Calculated properties

According to RPBE ΔSCF on r2SCAN+rVV10 geometries, a C atom (bonded to 3 H and C; one of 3 alike) of intact adsorbed (3-aminopropyl)triethoxysilane on Ru(0001), with a quarter layer of O in hcp hollows (2×2) (coverage 0.57 per nm²) (remark: its lab check passed, but had no case like this; the hole is probably overscreened in this small cell; a charge-transfer final state, so the main line may lie higher) has an EB(C 1s) (EF = 0, calibrated to one experimental line) of 286.00 eV.
At the DD-r2SCAN level, a phosphorus interstitial in zinc-blende gallium phosphide (μ_tot(q = +1) = 0 μB, μ_tot(q = 0) = 1 μB, q = 0 in a metastable atomic configuration) (remark: such values missed their lab check) shows an emission FWHM at 0 K for hole capture in charge state 0 of 0.22 eV.